Calculated properties

1. ordered Si0.5Ge0.5 [F-43m, No. 216], recoiling Ge atom, PKA bonded to 4 Si, 144-atom supercell, 0 K, recoil along [-0.08 -1 -0.75], 33° from the direction to a bonded neighbor, impact parameter 0.6 Å relative to the Ge atom 3.9 Å ahead: r2SCAN molecular dynamics (remark: not checked against measurements; the atoms were still rearranging at a trajectory's end; the damage lies in a narrow window, as a stronger kick left none; from the kinematics of one head-on collision with a free atom) lowest Xe ion impact energy that can deliver the threshold recoil for any residual damage 17.9 eV, knock-on threshold E_th (incident electron energy, any stable defect) 392 keV
2. HCl on α-cristobalite SiO2(101) with 4.9 single silanols per nm², associative (non-dissociative) adsorption at 0.61 nm⁻²: ωB97M-V//r2SCAN+rVV10 (remark: the same calculation in r2SCAN+rVV10 missed its lab check) adsorption energy, negative when adsorption is favourable -0.33 eV
3. H-covered 4H-SiC(0001), reaction Al(CH3)3(g) + H* → Al(CH3)2* + CH4(g) (exchange with a surface group; the two bonds swap partners) at a surface Si atom, 0.98 nm² cell: ωB97M-V//r2SCAN+rVV10 with a CCSD(T) cluster correction (remark: not checked against measurements) adsorption energy of the reactant before it reacts (negative values mean binding) -0.44 eV, energy of the separated products relative to the separated reactants -0.39 eV, reaction energy to the adsorbed product state, referenced to the separated reactants, before desorption -0.56 eV, energy of desorption of the gaseous product 0.17 eV
4. a free-standing (11-20) film of 10 cation layers cut from wurtzite (P63mc) ZnO, with 4 H2O taken up on each face per 29 Å² cell: PBEsol on r2SCAN+rVV10 geometries (remark: not checked against measurements; some molecules are loosely bound and turn easily; sensitive to the arrangement of H) absolute difference in E_vac between the top and bottom surfaces 0.00 eV
5. a-InGaZnO (In:Ga:Zn = 2:1:1), Ga atom (neighbours O at 1.81, 1.84, 1.90 and 2.30 Å; H at 1.69 Å; nearest metal Zn at 2.93 Å; 1.69 Å from the defect) at interstitial H (charge -1; as H on metal; nearest metals Ga at 1.7 Å, Ga at 1.7 Å, Ga at 2.8 Å, Ga at 3.1 Å and Zn at 3.3 Å): r2SCAN (remark: not checked against measurements; a learned potential made the glass; usually not the lowest form at this charge; without the cell's charged background, about 0.2 eV higher per unit of positive charge; with the core hole its sign may differ) initial-state chemical shift of the Ga 1s binding energy from its mean in the defect-free film 0.20 eV, initial-state Ga 1s core-level shift (CLS) from the same atom's binding energy in the pristine structure 0.18 eV
6. pair of cubic L1_2 Al3Sc(111) leads joined through 3.5 × 10¹⁴ atoms cm⁻² of carbon, from bottom to top, no twist between close-packed directions, aligned leads: RPBE (remark: the same calculation in r2SCAN missed its lab check; an idealized interface; a lower structure may exist) work of separation along the weakest cleavage plane 2.02 J m⁻²
7. the reaction RuCp2* + O* → Ru(cyclo[CCHCHCHCH])(Cp)* + OH* on Ru(10-15): harmonic transition-state theory on RPBE//rev-vdW-DF2 log10 k_b (s⁻¹ per site, unit coverages) at 300 °C -5.0
8. an isolated pair of neutral C and Ge atoms, lowest electronic state found, spin-unrestricted: scalar-relativistic r2SCAN net number of unpaired spins at a separation of 1.5 Å 2